Computed values

| Crystal | Space group | Method | ε∞ (isotropic average) | Directionally averaged long-wavelength refractive index |
|---|---|---|---|---|
| SrCaZnTe3 | Cmcm | r2SCAN+D3(BJ) | 6.552 | 2.560 |